{"formula": "orthorhombic Mo3Co", "sg": "Cmmm", "xc": "EAM (force field)", "remark": "doubtful: it relaxed to a cell whose proportions differ from the given one's by over 8%; without LO-TO splitting", "highest Γ-point phonon frequency [cm-1]": 281}
{"formula": "tetragonal HfIr2Ga", "sg": "I4/mmm", "case": "biaxially strained by -1.6% in the (001) plane", "xc": "PET-OMat-S (machine-learned potential)", "remark": "without LO-TO splitting", "highest Γ-point phonon frequency [cm-1]": 200}
{"formula": "tetragonal AgIn3P2Se2", "sg": "P-4m2", "xc": "MACE-MPA-0 (machine-learned potential)", "remark": "without LO-TO splitting", "highest Γ-point phonon frequency [cm-1]": 312}
{"formula": "Cd2Hg2ZnS5", "sg": "I-4m2", "case": "-1.5% biaxial strain in the (001) plane, other dimensions held", "xc": "HSE06", "remark": "without LO-TO splitting", "highest Γ-point phonon frequency [cm-1]": 311}
{"formula": "trigonal Nb2Ru", "sg": "P-3m1", "case": "at 4 GPa", "xc": "HISS", "remark": "without LO-TO splitting", "highest Γ-point phonon frequency [cm-1]": 271}
{"formula": "monoclinic Nb10CoRh", "sg": "C2/m", "case": "biaxially strained by +1.5% in the (100) plane", "xc": "PET-OMat-S (machine-learned potential)", "remark": "without LO-TO splitting", "highest Γ-point phonon frequency [cm-1]": 236}
{"formula": "Hf3Zn2In", "sg": "P4/mmm", "case": "+1% uniaxial strain along [001]", "xc": "r2SCAN", "remark": "without LO-TO splitting", "highest Γ-point phonon frequency [cm-1]": 184}
{"formula": "triclinic Mg6SO3Se2", "sg": "P1", "case": "at 3 GPa", "xc": "PBEsol", "remark": "without LO-TO splitting", "highest Γ-point phonon frequency [cm-1]": 608}
{"formula": "triclinic Li2CaMgBr4Cl2", "sg": "P1", "case": "+2% strain applied along the [010] axis", "xc": "PBEsol", "remark": "without LO-TO splitting", "highest Γ-point phonon frequency [cm-1]": 291}
{"formula": "SrCd2TeO6", "sg": "R-3", "xc": "PBEsol", "remark": "without LO-TO splitting", "highest Γ-point phonon frequency [cm-1]": 690}
{"formula": "tetragonal K2TeO4", "sg": "I-42m", "xc": "SevenNet-0+D3(BJ) (machine-learned potential)", "remark": "without LO-TO splitting", "highest Γ-point phonon frequency [cm-1]": 770}
{"formula": "Ca3Tl3SeS2Cl3", "sg": "Cm", "case": "-2% uniaxial strain along [100]", "xc": "rVV10", "remark": "without LO-TO splitting", "highest Γ-point phonon frequency [cm-1]": 248}
{"formula": "monoclinic AuCd2InSe4", "sg": "Cm", "xc": "BEEF-vdW", "remark": "without LO-TO splitting", "highest Γ-point phonon frequency [cm-1]": 197}
{"formula": "CaMgPO4F", "sg": "C2/c", "case": "+1.12% shear strain between [100] and [010]", "xc": "PBEsol", "remark": "without LO-TO splitting", "highest Γ-point phonon frequency [cm-1]": 1044}
{"formula": "rhombohedral Sr2SeTe", "sg": "R-3m", "xc": "PBEsol", "remark": "without LO-TO splitting", "highest Γ-point phonon frequency [cm-1]": 157}
{"formula": "monoclinic CdHg2ZnS4", "sg": "Cm", "xc": "HISS+SOC", "remark": "without LO-TO splitting", "highest Γ-point phonon frequency [cm-1]": 325}
{"formula": "cubic CrFeCoPb", "sg": "F-43m", "xc": "r2SCAN", "remark": "doubtful: the cells may be in different spin or electronic states, so their differences needn't come from the stated change; without LO-TO splitting", "highest Γ-point phonon frequency [cm-1]": 220}
{"formula": "triclinic Mg2AsP7", "sg": "P1", "case": "biaxially strained by -1% in the (001) plane", "xc": "PBEsol", "remark": "without LO-TO splitting", "highest Γ-point phonon frequency [cm-1]": 474}
{"formula": "tetragonal Fr2RbH3", "sg": "I4/mmm", "xc": "SG4", "remark": "without LO-TO splitting", "highest Γ-point phonon frequency [cm-1]": 618}
{"formula": "D019 Fe3Ga", "sg": "P63/mmc", "case": "+0.8% uniaxial strain along [0001]", "xc": "r2SCAN", "remark": "without LO-TO splitting", "highest Γ-point phonon frequency [cm-1]": 300}
{"formula": "Zr6Ti4CuAg", "sg": "I4/mmm", "xc": "HSE06", "remark": "without LO-TO splitting", "highest Γ-point phonon frequency [cm-1]": 233}
{"formula": "clinosafflorite (CoAs2)", "case": "+1% strain applied along the [010] axis", "xc": "PBEsol", "remark": "without LO-TO splitting", "highest Γ-point phonon frequency [cm-1]": 327}
{"formula": "rhombohedral PtHgF6", "sg": "R-3", "xc": "LDA", "remark": "without LO-TO splitting", "highest Γ-point phonon frequency [cm-1]": 596}
{"formula": "Y6WO12", "sg": "R-3", "case": "+1.2% uniaxial strain along [0001]", "xc": "HSE06", "remark": "without LO-TO splitting", "highest Γ-point phonon frequency [cm-1]": 809}
{"formula": "orthorhombic InSbS3", "sg": "Cmc21", "case": "-1.2% strain applied along the [010] axis", "xc": "PET-OMat-S+D3(BJ) (machine-learned potential)", "remark": "without LO-TO splitting", "highest Γ-point phonon frequency [cm-1]": 317}
{"formula": "trigonal Hf2PtSe6", "sg": "P-3m1", "case": "lattice parameters set to Hf2PtS6 values", "xc": "optB88-vdW", "remark": "without LO-TO splitting", "highest Γ-point phonon frequency [cm-1]": 255}
{"formula": "ramsdellite-type TiO2", "xc": "r2SCAN", "remark": "without LO-TO splitting", "highest Γ-point phonon frequency [cm-1]": 864, "observed": "TiO2 (rutile, P42/mnm): highest zone-centre phonon 826 cm⁻¹ (B2g, highest Raman-active mode)"}
{"formula": "hexagonal ZrAgAl", "sg": "P-6m2", "xc": "BLYP", "remark": "without LO-TO splitting", "highest Γ-point phonon frequency [cm-1]": 279}
{"formula": "AuGeTaO5", "sg": "C2/c", "case": "on the lattice of AgGeTaO5", "xc": "PBEsol", "remark": "without LO-TO splitting", "highest Γ-point phonon frequency [cm-1]": 902}
{"formula": "tetragonal LiAlSe2", "sg": "I-42d", "xc": "r2SCAN+D3(BJ)-ATM", "remark": "without LO-TO splitting", "highest Γ-point phonon frequency [cm-1]": 389}
{"formula": "delta-AuSn", "case": "biaxially strained by +2.4% in the (0001) plane", "xc": "vdW-DF", "remark": "without LO-TO splitting", "highest Γ-point phonon frequency [cm-1]": 139}
{"formula": "tetragonal CuHg2GaTe4", "sg": "I-42m", "xc": "PET-OMat-S (machine-learned potential)", "remark": "without LO-TO splitting", "highest Γ-point phonon frequency [cm-1]": 177}